BaNb2O6 in Pbam, Re substituting for Nb, 1 in 8 by GGA-PBEsol (remark: doubtful) → substitution energy E_sub 4.9 eV
monoclinic ZrTaC2(010) surface in C2/m, slab thickness = 8.0 Å by BLYP → electronic DOS in a window of about ±0.2 eV centered on the Fermi energy 0.360 states/eV per atom
orthorhombic Y4CN(110) surface in Imma, slab thickness = 10.0 Å by GGA-PBEsol → electronic DOS in a window of about ±0.2 eV centered on the Fermi energy 0.898 states/eV per atom
orthorhombic ordered In0.75Ga0.25As0.75Sb0.25 in Amm2, neutral antisite Ga on the In sublattice (next to 4 As), 32-atom supercell, referenced to the pure elements by r²SCAN+D3(BJ) (remark: doubtful: it includes the strain energy of another functional's geometry) → ΔE_f 0.2 eV